{"formula": "titanium nitride(1 1 0)", "case": "slab thickness = 9.0 Å", "xc": "DFT (PBE)", "average nearest-neighbour interatomic distance [Å]": 2.050, "height difference between the highest and lowest nuclei in the film [Å]": 7.448, "minimum atomic pair distance r_min [Å]": 1.994}